When the (01-15) surface of delafossite YCuO2 [R-3m] (ending in half a plane of YO2 over Cu) is calculated with DFT-r2SCAN, the surface energy per unit area is 1.2 J/m^2.
We ran r²SCAN with HSE06 band edges on titanium replacing zirconium (Ti_Zr) in orthorhombic HZO (HfZrO4) [Cmmm] and found that its full width at half maximum of the emission band at 300 K for hole capture at charge -1 is 0.71 eV.
When an oxygen vacancy defect (Vac_O) in monoclinic Sr4Bi2O9 [P21/c] (site 4e at 0.09 0.21 0.55) is calculated with DD-RSH-CAM (remark: further charges may be stable), the E(2+/0) - E_VBM is 2.38 eV and the E_CBM - E(2+/0) is 1.00 eV.
We ran r²SCAN with HSE06 band edges on chlorine replacing oxygen (Cl_O) in monoclinic strontium metaniobate (SrNb2O6) [P21/c] (site 4e at 0.25 0.14 0.37) (remark: further charges may be stable) and found that its number of unpaired electrons in the +1 charge state is 0.00 and its number of unpaired electrons in the 0 charge state is 1.
When a calcium vacancy defect (Vac_Ca) in β-calcium tetraborate is calculated with DFT-HSE06, the E(3+/2+) - E_VBM is 0.12 eV, the E_CBM - E(3+/2+) is 8.47 eV, the E(2+/-) - E_VBM is 0.95 eV, the E_CBM - E(2+/-) is 7.64 eV, the E(-/2-) - E_VBM is 1.26 eV and the E_CBM - E(-/2-) is 7.33 eV.
We ran DFT-HSE06 on the (10-1) surface of BiAl(BO3)2 [C2] (ending in O over O, from the bulk band edges) and found that its EA is 3.7 eV.
We ran DFT-HSE06 on a copper vacancy defect (Vac_Cu) in tetragonal AgCu2PSe4 [I-42m] and found that its acceptor ionization energy (0/-) is 0.04 eV and its E_CBM - E(0/-) is 1.21 eV.
We ran DFT-r2SCAN on monoclinic silver carbonate (11-1) (Ag termination above 2 O) and found that its shift of the outer Ag atoms toward the vacuum, relative to the slab midplane is -0.35 Å.
When Cl on O's site in PrBO3 [Pnma] (site 4c at 0.1 0.25 0.57) is calculated with r²SCAN with HSE06 band edges, the zero-phonon transition energy for hole capture by the q = -1 defect is 3.97 eV, the lattice relaxation energy for hole capture by the -1 charge state is 1.83 eV, the average phonon energy for hole capture in charge state -1 is 96 meV, the lower bound on the electron–phonon coupling strength (Huang–Rhys S) for hole capture at defect charge -1 is 19.0, the classical barrier height Eb for nonradiative h⁺ capture at q = -1 is 0.63 eV and the emission peak energy for radiative hole capture in charge state -1 is 2.14 eV.
We ran r²SCAN+U on orthorhombic K2NaFeO3 (111) [Cmme] (K termination above O, from the bulk band edges) and found that its EA is 0.0 eV.
We ran DFT-r2SCAN on the (001) surface of La4Au3Ge [Pmm2] (ending in La over Ge and, on the other side, ending in La over Au) and found that its mean surface energy γ is 0.73 J/m^2 and its isotropic part of the mean tensile surface stress is 1.3 N/m.
When sulfur on the aluminum site (S_Al) in orthorhombic BaAl4S7 [Pmn21] (site 4b at 0.25 0.18 0.42, in the growth that favours it most) is calculated with r²SCAN with HSE06 band edges (remark: further charges may be stable), the formation energy in the -3 charge state with the Fermi level at the valence band maximum is 8.46 eV.